Calculated properties

| compound | space group | case | theory | result |
|---|---|---|---|---|
| hexagonal GeSb₄Te₇ | P3̄m1, no. 164 | shear strain of +2.25% between the [112̄0] and [11̄00] directions | rev-vdW-DF2 | strain energy Es 1.553 meV/atom; σ_shear 0.714 GPa |
| Zr₂NbC₂ | Immm, no. 71 | - | r²SCAN | compression modulus 183 GPa |